r²SCAN+rVV10 run on monoclinic C₁₈H₁₂N₂NiS₂ [#14] finished: C 2p orbital occupancy per atom = 2.6, occupied C 2p band center relative to the valence band maximum = -6.13 eV, S 3p orbital occupancy per atom = 4.4, occupied S 3p band center relative to the valence band maximum = -3.18 eV
DFT-r2SCAN run on Ca5Nb4O15 [P-3m1] finished: Nb 4d orbital occupancy per atom = 2.6, occupied Nb 4d band center relative to the valence band maximum = -3.79 eV, O 2p orbital occupancy per atom = 5.0, occupied O 2p band center relative to the valence band maximum = -2.23 eV
DFT-r2SCAN run on tetragonal Cu₄ScS₄ [#121] finished: Cu 3d orbital occupancy per atom = 9.7, mean energy of the filled copper 3d states measured from the Fermi level = -2.04 eV, Sc 3d orbital occupancy per atom = 2.0, S 3p orbital occupancy per atom = 4.9, mean energy of the filled sulfur 3p states measured from the Fermi level = -3.60 eV
DFT-r2SCAN run on rhombohedral BaCa₂(AsO₄)₂ [#148] finished: Ba 5p orbital occupancy per atom = 5.9, occupied Ba 5p band center relative to the valence band maximum = -9.62 eV, As 4s orbital occupancy per atom = 0.5, occupied As 4s band center relative to the valence band maximum = -7.61 eV, As 4p orbital occupancy per atom = 1.2, occupied As 4p band center relative to the valence band maximum = -4.16 eV
r²SCAN+rVV10 run on monoclinic C₈H₁₀N₄OS₂ [#4] finished: C 2p orbital occupancy per atom = 2.5, occupied C 2p band center relative to the valence band maximum = -5.98 eV, H 1s orbital occupancy per atom = 0.6, occupied H 1s band center relative to the valence band maximum = -6.43 eV, O 2p orbital occupancy per atom = 4.6, occupied O 2p band center relative to the valence band maximum = -4.19 eV
DFT-r2SCAN run on orthorhombic Fe₂Ni [#63] finished: Fe 3d orbital occupancy per atom = 6.7, mean energy of the filled iron 3d states measured from the Fermi level = -3.09 eV, Ni 3d orbital occupancy per atom = 8.8, mean energy of the filled nickel 3d states measured from the Fermi level = -2.70 eV
DFT-r2SCAN run on cubic HfIrCuIn [#216] finished: In 5s orbital occupancy per atom = 1.1, mean energy of the filled indium 5s states measured from the Fermi level = -6.91 eV, In 5p orbital occupancy per atom = 2.5, mean energy of the filled indium 5p states measured from the Fermi level = -3.61 eV
r²SCAN+rVV10 run on trigonal KGaHfCl₆ [#163] finished: K 3p orbital occupancy per atom = 6.0, occupied K 3p band center relative to the valence band maximum = -12.10 eV, Ga 4s orbital occupancy per atom = 2.0, occupied Ga 4s band center relative to the valence band maximum = -2.52 eV, Ga 4p orbital occupancy per atom = 0.7, Hf 5d orbital occupancy per atom = 2.4
DFT-r2SCAN run on orthorhombic HfTi₆In [#38] finished: Hf 5d orbital occupancy per atom = 3.1, mean energy of the filled hafnium 5d states measured from the Fermi level = -1.49 eV, Ti 3d orbital occupancy per atom = 2.9, mean energy of the filled titanium 3d states measured from the Fermi level = -1.17 eV, In 5s orbital occupancy per atom = 1.2, mean energy of the filled indium 5s states measured from the Fermi level = -6.21 eV
r²SCAN+rVV10 run on EuSn2P2 [R-3m] finished: Eu 5d orbital occupancy per atom = 1.6, Eu 4f orbital occupancy per atom = 6.9, mean energy of the filled europium 4f states measured from the Fermi level = -0.47 eV, Sn 5s orbital occupancy per atom = 1.6, mean energy of the filled tin 5s states measured from the Fermi level = -7.17 eV, Sn 5p orbital occupancy per atom = 2.1
DFT-r2SCAN run on YNiCu2 [Cmcm] finished: Y 4d orbital occupancy per atom = 2.3, mean energy of the filled yttrium 4d states measured from the Fermi level = -2.62 eV, Ni 3d orbital occupancy per atom = 9.0, mean energy of the filled nickel 3d states measured from the Fermi level = -1.70 eV, Cu 3d orbital occupancy per atom = 9.7, mean energy of the filled copper 3d states measured from the Fermi level = -3.13 eV
DFT-r2SCAN run on tetragonal Cu₂ZnMnS₄ [#121] finished: Cu 3d orbital occupancy per atom = 9.6, mean energy of the filled copper 3d states measured from the Fermi level = -2.36 eV, Zn 3d orbital occupancy per atom = 10, mean energy of the filled zinc 3d states measured from the Fermi level = -6.75 eV, Mn 3d orbital occupancy per atom = 5.3, mean energy of the filled manganese 3d states measured from the Fermi level = -2.85 eV
DFT-r2SCAN run on tetragonal MgPd₃B [#127] finished: Pd 4d orbital occupancy per atom = 9.3, mean energy of the filled palladium 4d states measured from the Fermi level = -3.56 eV, B 2p orbital occupancy per atom = 2.5, mean energy of the filled boron 2p states measured from the Fermi level = -4.81 eV
r²SCAN+rVV10 run on monoclinic C₁₈H₁₇IO₃ [#4] finished: I 5p orbital occupancy per atom = 5.0, occupied I 5p band center relative to the valence band maximum = -2.53 eV
r²SCAN+rVV10 run on C20H14N2O2 [P21/c] finished: C 2p orbital occupancy per atom = 2.7, occupied C 2p band center relative to the valence band maximum = -5.51 eV, H 1s orbital occupancy per atom = 0.6, occupied H 1s band center relative to the valence band maximum = -6.66 eV, O 2p orbital occupancy per atom = 4.6, occupied O 2p band center relative to the valence band maximum = -5.76 eV
r²SCAN+rVV10 run on monoclinic Ag₂CuSnSe₃S [#8] finished: Sn 5p orbital occupancy per atom = 2.0, Se 4p orbital occupancy per atom = 4.7, mean energy of the filled selenium 4p states measured from the Fermi level = -3.09 eV, S 3p orbital occupancy per atom = 4.8, mean energy of the filled sulfur 3p states measured from the Fermi level = -3.53 eV
r²SCAN+rVV10 run on Cs3Y2BiSe6 [C2/m] finished: Se 4p orbital occupancy per atom = 4.9, occupied Se 4p band center relative to the valence band maximum = -1.41 eV
DFT-r2SCAN run on cubic Rh₂CoGa [#225] finished: Rh 4d orbital occupancy per atom = 8.4, mean energy of the filled rhodium 4d states measured from the Fermi level = -2.69 eV, Co 3d orbital occupancy per atom = 7.5, mean energy of the filled cobalt 3d states measured from the Fermi level = -2.47 eV, Ga 4s orbital occupancy per atom = 1.2, mean energy of the filled gallium 4s states measured from the Fermi level = -7.27 eV
DFT-r2SCAN run on orthorhombic Y₃NiRu [#59] finished: Y 4d orbital occupancy per atom = 2.0, mean energy of the filled yttrium 4d states measured from the Fermi level = -1.86 eV, Ni 3d orbital occupancy per atom = 8.9, mean energy of the filled nickel 3d states measured from the Fermi level = -1.93 eV, Ru 4d orbital occupancy per atom = 7.6, mean energy of the filled ruthenium 4d states measured from the Fermi level = -2.09 eV
r²SCAN+rVV10 run on orthorhombic SrCa₃Te₄ [#65] finished: Te 5s orbital occupancy per atom = 1.8, occupied Te 5s band center relative to the valence band maximum = -10.00 eV, Te 5p orbital occupancy per atom = 5.4, occupied Te 5p band center relative to the valence band maximum = -1.57 eV
DFT-r2SCAN run on tetragonal Ni₆In₂N [#123] finished: Ni 3d orbital occupancy per atom = 8.8, mean energy of the filled nickel 3d states measured from the Fermi level = -1.86 eV, In 5s orbital occupancy per atom = 1.2, mean energy of the filled indium 5s states measured from the Fermi level = -6.95 eV, In 5p orbital occupancy per atom = 2.4, mean energy of the filled indium 5p states measured from the Fermi level = -4.00 eV
DFT-r2SCAN run on triclinic Ca₂In₅Sn₅ [#2] finished: Sn 5p orbital occupancy per atom = 2.7, mean energy of the filled tin 5p states measured from the Fermi level = -2.70 eV
DFT-r2SCAN run on monoclinic Sc₄RuTe [#11] finished: Te 5p orbital occupancy per atom = 4.6, mean energy of the filled tellurium 5p states measured from the Fermi level = -4.60 eV
DFT-r2SCAN run on orthorhombic RhGaGe₂ [#63] finished: Rh 4d orbital occupancy per atom = 8.3, mean energy of the filled rhodium 4d states measured from the Fermi level = -3.54 eV, Ga 4s orbital occupancy per atom = 1.3, mean energy of the filled gallium 4s states measured from the Fermi level = -6.15 eV, Ga 4p orbital occupancy per atom = 1.7, mean energy of the filled gallium 4p states measured from the Fermi level = -4.87 eV
r²SCAN+rVV10 run on Sr3AsI3 [P21/m] finished: As 4s orbital occupancy per atom = 1.8, occupied As 4s band center relative to the valence band maximum = -8.63 eV, As 4p orbital occupancy per atom = 5.0, occupied As 4p band center relative to the valence band maximum = -0.50 eV, I 5p orbital occupancy per atom = 5.7, occupied I 5p band center relative to the valence band maximum = -2.93 eV
r²SCAN+rVV10 run on orthorhombic Rb₂AgCdCl₅ [#36] finished: Rb 4p orbital occupancy per atom = 6.0, occupied Rb 4p band center relative to the valence band maximum = -9.50 eV, Ag 4d orbital occupancy per atom = 9.9, occupied Ag 4d band center relative to the valence band maximum = -1.83 eV, Cd 4d orbital occupancy per atom = 10, occupied Cd 4d band center relative to the valence band maximum = -7.70 eV
r²SCAN+rVV10 run on orthorhombic C₄H₅NO₂S₂ [#19] finished: N 2p orbital occupancy per atom = 3.7, occupied N 2p band center relative to the valence band maximum = -6.49 eV, S 3p orbital occupancy per atom = 4.1, occupied S 3p band center relative to the valence band maximum = -2.43 eV
DFT-r2SCAN run on tetragonal PrSF [#129] finished: Pr 5d orbital occupancy per atom = 1.5, occupied Pr 5d band center relative to the valence band maximum = -3.49 eV, S 3p orbital occupancy per atom = 4.7, occupied S 3p band center relative to the valence band maximum = -1.52 eV, F 2p orbital occupancy per atom = 5.6, occupied F 2p band center relative to the valence band maximum = -5.39 eV
DFT-r2SCAN run on P21/c clinopyroxene LiScSi₂O₆ finished: Sc 3d orbital occupancy per atom = 1.2, occupied Sc 3d band center relative to the valence band maximum = -2.63 eV, Si 3p orbital occupancy per atom = 0.9, occupied Si 3p band center relative to the valence band maximum = -4.08 eV, O 2p orbital occupancy per atom = 5.1, occupied O 2p band center relative to the valence band maximum = -2.25 eV
DFT-r2SCAN run on tetragonal Ba₂Au₃AlGe₄ [#115] finished: Ba 5p orbital occupancy per atom = 6.0, mean energy of the filled barium 5p states measured from the Fermi level = -13.49 eV, Au 5d orbital occupancy per atom = 9.6, mean energy of the filled gold 5d states measured from the Fermi level = -5.04 eV, Al 3p orbital occupancy per atom = 2.1, mean energy of the filled aluminum 3p states measured from the Fermi level = -4.32 eV
DFT-r2SCAN run on orthorhombic SrAu₁₀Sn [#47] finished: Au 5d orbital occupancy per atom = 9.8, mean energy of the filled gold 5d states measured from the Fermi level = -4.43 eV, Sn 5s orbital occupancy per atom = 1.9, mean energy of the filled tin 5s states measured from the Fermi level = -6.61 eV, Sn 5p orbital occupancy per atom = 2.5, mean energy of the filled tin 5p states measured from the Fermi level = -2.97 eV
r²SCAN+U run on cubic Ba₂PuTiO₆ [#225] finished: Ti 3d orbital occupancy per atom = 1.9, occupied Ti 3d band center relative to the valence band maximum = -3.74 eV, O 2p orbital occupancy per atom = 5.0, occupied O 2p band center relative to the valence band maximum = -2.76 eV